DFT results

1. buckhornite (Pb2BiAuTe2S3): r2SCAN+rVV10 reflectance (450 nm) 47 %, reflectance (550 nm) 42 %, reflectance (633 nm) 39 %, reflectance (650 nm) 38 %